First-principles data

When an O atom (bonded to 2 In and 1 Ga; 3.26 Å from the defect) at interstitial H (charge -1; as a hydroxyl; nearest metals Zn at 2.5 Å, In at 2.7 Å, Ga at 2.9 Å, In at 3.0 Å and In at 3.0 Å) in a-InGaZnO4 model prepared by cooling at 270 K/ps is calculated with DFT-r2SCAN (remark: such values missed their lab check; a learned potential made the glass; it may ionize in a larger cell; metals trap two of the electrons, and in HSE06 such forms are almost never as stable as charge +1), the quadrupole coupling C_Q of ¹⁷O is 4.08 MHz and the field-gradient asymmetry η is 0.45.